Simulation summary

| crystal | space group | system | method | remark | result |
|---|---|---|---|---|---|
| reduced-density amorphous InGaZnO4 (ρ = 5.53 g cm⁻³) | - | O atom (bonded to 2 In and 2 Ga; 3.89 Å from the defect) at an O vacancy holding one H (charge +1; as H on metal; the missing O was bonded to 2 In, 1 Ga and 1 Zn; nearest metals Ga at 1.7 Å, Zn at 2.0 Å, In at 2.6 Å, In at 2.9 Å and Ga at 3.2 Å) | LAK on r²SCAN geometries | such values missed their lab check; a learned potential made the glass | quadrupole coupling C_Q of ¹⁷O -2.43 MHz |
| TiI4* + SiCl3* → TiI3* + SiCl3I* on C54-TiSi2(111) (Si termination) | - | - | rev-vdW-DF2 | this method puts whole depositions too far uphill | reaction energy (each species adsorbed separately) 0.46 eV |
| C5H5 adsorbed on Ir(111) | - | periodic surface cell of 1.61 square nanometres | RPBE//rev-vdW-DF2 | not checked against measurements | mean formation energy per adsorbate (4.3 per nm², against CH4(g) and H2(g)) 7.13 eV |
| GaAuLi2 | F-43m | - | r²SCAN with spin–orbit coupling | not checked against measurements | electron-phonon coupling constant λ 0.476; transport electron-phonon coupling constant λ_tr 0.476; logarithmic average phonon energy ω_log 12.8 meV |
| gaseous Co(CH3N(CH3)CH2CHN(CH3)CH3)Cl2 | - | - | PBE0-D3(BJ)//ωB97X-D3(BJ) | spin-contaminated | energy of the quintet relative to the triplet 27.9 kJ/mol |
| gaseous CHF2CF2CH2F | - | name: 1,1,2,2,3-pentafluoropropane | ωB97M-V//ωB97X-D3(BJ) | not checked against measurements; the ion is at best metastable | adiabatic electron affinity (the anion is in loosely held pieces) -0.02 eV |
| the gas-phase reaction Ru(cod)(CO)3 → Ru(cod)(CO)2 + CO | - | cod: 1,5-cyclooctadiene | ωB97M(2)//PBE0-D3(BJ) | this method missed its lab check | bond dissociation enthalpy at 298 K 143.8 kJ/mol |
| amorphous In-Ga-Zn oxide (In:Ga:Zn = 3:1:2) | - | O atom (bonded to 2 In and 2 Zn at 2.02 to 2.25 Å), defect-free, quenched sample 6 | LAK on r²SCAN geometries | such values missed their lab check; a learned potential made the glass | quadrupole coupling C_Q of ¹⁷O -2.73 MHz |
| zinc blende AlN co-doped with 12.5% Zn and 12.5% Hf on the cation sites | - | fully relaxed, single Al36Zn6Hf6N48 SQS | HSE06 on r²SCAN+rVV10 geometries | not checked against measurements | energy relative to the wurtzite phase 35.1 meV per formula unit |
| reaction NiCp2* + O* → Ni(cyclo[CCHCHCHCH])(Cp)* + OH* on Ni(111) | - | - | optB88-vdW//rev-vdW-DF2 | the same calculation in rev-vdW-DF2 missed its lab check | activation barrier from the separately adsorbed reactants 1.17 eV |
| antipolar o-Hf0.5Zr0.5O2 (Pbca) with 3.12% of cation sites occupied by Ga and 3.12% by Ta | - | fully relaxed, single Hf15Zr15GaTaO64 SQS | r²SCAN+rVV10 | - | effective coordination number of Ta 6.7; mean bond length of Ta 2.048 Å; effective coordination number of O 3.4; mean bond length of O 2.131 Å |
| bare RuAl(110) surface | - | surface Ru atom (bonded to 6 Al and 4 Ru, and to I of the adsorbate; 0.1 Å above the adsorbate-free surface's top heavy atom; one of 2 alike) beside reacted HI (split into I (on Ru) and H (on Ru)), surface coverage 1.00 nm⁻² | r²SCAN+rVV10 | other products may be lower | shortest bond length Ru-Al 2.56 Å; longest bond length Ru-Al 2.65 Å; shortest bond length Ru-Ru 2.95 Å; longest bond length Ru-Ru 3.04 Å; bond length Ru-I (to the adsorbate) 2.70 Å |